Computed values

amorphous InGaZnO4, O atom (bonded to 2 Ga and 1 Zn; 3.15 Å from the defect) at interstitial H (charge -1; as H on metal; nearest metals Ga at 1.6 Å, Zn at 1.8 Å, Zn at 2.9 Å, Zn at 3.2 Å and Zn at 3.3 Å) by HSE06 on r2SCAN geometries (remark: such values missed their lab check; a learned potential made the glass; the structure isn't a minimum in HSE06; usually not the lowest form at this charge) → C_Q(¹⁷O) 5.05 MHz